Crystal, Case, Functional, Remark, Result
beta-silicon nitride, "substitutional Sb impurity at the N site, charge +2, on the N site with 3 Si at 1.73 Å, atom: N with 3 Si at 1.86 Å and 1 Sb at 2.33 Å, 2.3 Å from the defect", r²SCAN ΔSCF, such values missed their lab check, N 1s BE shift referenced to the same crystallographic site in the pristine host 2.27 eV; N 1s BE shift referenced to the mean over N sites in the pristine host 1.96 eV; initial-state N 1s binding-energy shift with respect to the corresponding site in the pristine crystal 2.99 eV; final-state contribution to the N 1s core-level shift relative to the same site in the perfect crystal -0.72 eV
α-cristobalite SiO2(101) with 4.9 single silanols per nm², "N atom (in H3N2Ru; bonded to H, N and Ru; accepting an H bond from O) of the adsorbed product of the step O-Ru(C5H5)* + N2H4 → O-Ru(NHNH2)* + CpH (earlier: RuCp2 binds at O-H and loses Cp as CpH), coverage 0.61 per nm²", HSE06 ΔSCF on r²SCAN+rVV10 geometries, not checked against measurements; the product may have lower forms, N 1s binding energy minus that of N bonded to 2 H and N in gaseous N2H4 -0.63 eV